formula, symmetry, functional, smallest splitting between the lowest and next conduction bands near the conduction band minimum [eV], minimum energy spacing between the highest and second-highest valence bands near the band edge [eV], splitting between the spin-up and spin-down conduction band minima [eV], magnitude of the exchange splitting of the valence band edge [eV]
LiBiO2, Ibam, r2SCAN, 0.00, 0.20, 0.00, 0.00